Simulation summary

We ran r2SCAN on monoclinic strontium copper cobalt nitride (Sr<sub>4</sub>CuCoN<sub>4</sub>) in C2/m (+0.5% (001) biaxial strain) and found that its strain energy is 0.338 meV atom⁻¹ and its average in-plane normal stress (+ tensile, − compressive) is 0.710 GPa.

When Si2CGe in I-42d (+1.5% biaxial strain in the (100) plane, other dimensions held) is calculated with PET-OMat-S (machine-learned potential), the strain energy is 6.109 meV atom⁻¹ and the average in-plane normal stress (+ tensile, − compressive) is 4.185 GPa.

When SiGe5N8 in Pm (+0.75% biaxial strain in the (010) plane) is calculated with PET-OMat-S (machine-learned potential), the strain energy is 1.749 meV atom⁻¹ and the average in-plane normal stress (+ tensile, − compressive) is 3.006 GPa.

We ran PBEsol on 3C-silicon carbide in F-43m (-2% (111) biaxial strain) and found that its strain energy is 16.10 meV atom⁻¹ and its average in-plane normal stress (+ tensile, − compressive) is -12.86 GPa.

We ran PBE+D3(BJ) on hexagonal titanium molybdenum selenide (TiMoSe<sub>4</sub>) in P-6m2 (uniaxial strain ∥ [0001]: +2%, transverse dimensions constant) and found that its strain energy is 0.907 meV atom⁻¹ and its uniaxial stress (+ tensile, − compressive) is 0.983 GPa.

When monoclinic Cd<sub>3</sub>ZnSSe<sub>3</sub> in Cm (+3% (001) biaxial strain, out-of-plane dimension fixed) is calculated with PBE, the strain energy is 15.27 meV atom⁻¹ and the average in-plane normal stress (+ tensile, − compressive) is 2.779 GPa.

When rock-salt lanthanum nitride (uniaxial strain ∥ [001]: +2.4%, transverse dimensions constant) is calculated with LDA, the strain energy is 6.831 meV atom⁻¹ and the uniaxial stress (+ tensile, − compressive) is 5.170 GPa.

We ran PET-OMat-S (machine-learned potential) on trigonal titanium telluride (Ti<sub>2</sub>Te<sub>3</sub>) in P-31c (-1.6% [0001] uniaxial strain) and found that its strain energy is 1.096 meV atom⁻¹ and its uniaxial stress (+ tensile, − compressive) is -0.865 GPa.

When NiCu4 in C2/m (+1% biaxial strain in the (100) plane) is calculated with PET-MAD-S 1.6 (machine-learned potential), the strain energy is 1.571 meV atom⁻¹ and the average in-plane normal stress (+ tensile, − compressive) is 2.251 GPa.

When W2N in P-31m (+2% biaxial strain in the (0001) plane, other dimensions held) is calculated with PET-OMat-S (machine-learned potential), the strain energy is 19.77 meV atom⁻¹ and the average in-plane normal stress (+ tensile, − compressive) is 11.91 GPa.

We ran LDA on monoclinic ordered GeSe<sub>0.75</sub>Te<sub>0.25</sub> in Pm (-2.4% (001) biaxial strain) (remark: doubtful: it relaxed to a cell whose proportions differ from the given one's by over 8%) and found that its strain energy is 9.122 meV atom⁻¹ and its average in-plane normal stress (+ tensile, − compressive) is -2.678 GPa.

When hexagonal BaZrNi<sub>10</sub> intermetallic in P6/mmm (+1% (0001) biaxial strain) is calculated with CHGNet 0.3.0 (machine-learned potential), the strain energy is 1.984 meV atom⁻¹ and the average in-plane normal stress (+ tensile, − compressive) is 2.414 GPa.

We ran MACE-MPA-0 (machine-learned potential) on monoclinic GeSi<sub>2</sub>N<sub>4</sub> in Pm (+1.5% (100) biaxial strain) and found that its strain energy is 6.063 meV atom⁻¹ and its average in-plane normal stress (+ tensile, − compressive) is 5.649 GPa.

When BaSrZr2O6 in Amm2 (+1.2% uniaxial strain along [001]) is calculated with SevenNet-0 (machine-learned potential), the strain energy is 1.195 meV atom⁻¹ and the uniaxial stress (+ tensile, − compressive) is 2.091 GPa.

When trigonal ordered Cd<sub>0.5</sub>Zn<sub>0.5</sub>O in P3m1 (-1.5% (0001) biaxial strain) is calculated with PBE, the strain energy is 2.901 meV atom⁻¹ and the average in-plane normal stress (+ tensile, − compressive) is -2.154 GPa.

When monoclinic ordered In<sub>0.4</sub>Ga<sub>0.6</sub>As in C2 (-1.2% [100] uniaxial strain) is calculated with SevenNet-l3i5 (machine-learned potential), the strain energy is 0.768 meV atom⁻¹ and the uniaxial stress (+ tensile, − compressive) is -0.780 GPa.